Computed values

crystal, space group, case, functional, remark, result
(11-20) Cu2AgNi surface, "R3m, rhombohedral", 5.2 Å thick film, EAM (force field), -, surface energy 1.41 J/m²
silver aluminum selenide (AgAlSe2), "P3m1, trigonal", "(11-20)-oriented surface, 5.6 Å thick film", optB88-vdW, -, EA 4.11 eV
Bi2Te3-type indium(III) telluride, -, "Sb on the Te site (6-fold site), 1/21 substitution", SevenNet-l3i5 (machine-learned potential), doubtful: it includes the strain energy of another functional's geometry, substitution energy E_sub 0.63 eV
Hg2Ag4SeSI4, "Cm, monoclinic", -, PBEsol, doubtful: two programs disagree under PBEsol, hole effective mass (harmonic mean over directions) 1.372 m₀
Ti5Ge3, P63/mcm, "Y substituting for Ti (15-fold site), 1 in 20", rev-vdW-DF2, -, average DOS within approximately ±0.4 eV of the Fermi level 0.743 states/eV per atom
AlGa3La, "I4mm, tetragonal", "neutral La on the Al site, relative to the pure elements, supercell of 25 atoms", PBEsol, -, formation enthalpy 1.88 eV
MoW2O8, Amm2, -, r²SCAN, -, enthalpy of formation -2.18 eV atom⁻¹
SnCd3Se4, "P4/mmm, tetragonal", "neutral Se on the Cd site (site 1 of 2), 32 atoms per supercell", r²SCAN, -, mean radial shift ⟨Δr⟩ of the defect's first neighbours (negative if inward) 0.027 Å; maximum displacement of a host atom from its unrelaxed position 0.342 Å
(11-20) InAuCo surface, "P3m1, trigonal", 6.7 Å thick film, HSEsol, doubtful: it includes the strain energy of another functional's geometry, surface energy 0.86 J/m²
Al2In3P5, "C2/m, monoclinic", "Si on the Al site, 1/6 substitution", LDA, doubtful: it includes the strain energy of another functional's geometry, substitution energy E_sub 0.93 eV
AlZn4Sr2Ge3, "P-4m2, tetragonal", "neutral Zn monovacancy (site 1 of 3), 30 atoms per supercell", r²SCAN, -, average DOS within approximately ±0.4 eV of the Fermi level 0.266 states/eV per atom
Al5In2As7, "Cm, monoclinic", "neutral As on the In site (site 2 of 2), relative to the pure elements, supercell of 42 atoms", r²SCAN+D4, -, formation enthalpy 2.05 eV